(101) surface of α-cristobalite SiO2 with 4.9 Q³ silanols/nm², band of the umbrella of SiH3 bonded to O (mixed with the Si-O stretch of O bonded to Hf and Si; one mode per cell) at the reacting site after the step Hf-O-H* + SiH3(NiPr2) → Hf-O-SiH3* + HNiPr2 (earlier: HfCl4 binds at O-H and loses Cl as HCl, then H2O replaces the grafted group's Cl with OH, releasing HCl (three times)), computational cell 1.6 nm² in area; rev-vdW-DF2 (remark: such values missed their lab check in r2SCAN+rVV10; the product may have lower forms); harmonic frequency 941 cm^-1
ruthenium(0001) carrying a quarter monolayer of oxygen in hcp hollows, (2×2), band of the antisymmetric C-H stretch of CH3 bonded to C (the higher in wavenumber of 2 such; one mode per cell) at the reacting site after the step ZnEt2 → ZnEt* + Et*, computational cell 1.0 nm² in area; r2SCAN+rVV10 (remark: such values missed their lab check in r2SCAN+rVV10; the product may have lower forms); harmonic frequency 3112 cm^-1; Morse-estimated fundamental ν01 2980 cm^-1; vibrational wavenumber in the harmonic approximation with hydrogen exchanged for deuterium 2301 cm^-1
β-Si3N4(0001) functionalized with NH2 at 6.0/nm² and NH at 6.0/nm², band of the scissor of NH2 bonded to Si (the higher in wavenumber of 2 such; one mode per cell) at the reacting site after the step Ru(chd)(CO)3 → Ru(chd)(CO)2* + CO (chd = 1,3-cyclohexadiene), computational cell 1.5 nm² in area; rev-vdW-DF2 (remark: such values missed their lab check in r2SCAN+rVV10; the product may have lower forms); harmonic frequency 1523 cm^-1
2H-MoS2 (space group P63/mmc), complex formed by a N dopant on a S site and a W dopant on a Mo site, 2H polytype, at the measured lattice, charge -1, Cs symmetry, local vibrational mode: the 2nd highest of 4; DFT (r2SCAN); harmonic vibrational frequency 568 cm^-1; harmonic frequency ω with nitrogen-15 substituted for the defect's nitrogen-14 atom 550 cm^-1
OH/H-terminated AlN(10-10) (one OH on each surface Al, one H on each surface N), band of the O-H stretch of weakly hydrogen-bonded OH bonded to Al (one mode per cell) at the reacting site after the step O-H* + SiMe3(NMe2) → O-SiMe3* + HNMe2, computational cell 0.9 nm² in area; r2SCAN+rVV10 (remark: the product may have lower forms); harmonic frequency 3813 cm^-1; vibrational wavenumber in the harmonic approximation with hydrogen exchanged for deuterium 2775 cm^-1
wurtzite GaN (space group P63mc), Zn on Ga's site next to interstitial Be, charge +1, Cs symmetry, local vibrational mode: the 6th highest of 7, mostly of atoms other than the defect's Be, in a phonon gap; DFT (r2SCAN) (remark: its lab check passed, but had no case like this); harmonic vibrational frequency 454 cm^-1
H-saturated Si(100)-2×1 (two H per dimer, one on each Si), gain peak (mostly the Si-H stretch of SiH bonded to three Si; the 2nd highest in wavenumber of 3 such) in the infrared difference spectrum (after less before, reacting groups only, field normal to the surface, 20 cm-1 line width) of the step Si-H* + Ir(acac)3 → Si-Ir(acac)2* + Hacac, computational cell 1.2 nm² in area; r2SCAN+rVV10 (remark: the product may have lower forms); harmonic frequency 2208 cm^-1
ZB AsGa, complex formed by a Be dopant on a Ga site and Ga on the As site, charge -1, C3v symmetry, local vibrational mode: the 2nd highest of 2; HSE06 at r2SCAN's lattice (remark: may lie within the host's longitudinal optical band); harmonic mode frequency ω (64-site supercell, Brillouin zone sampled at one point) 303 cm^-1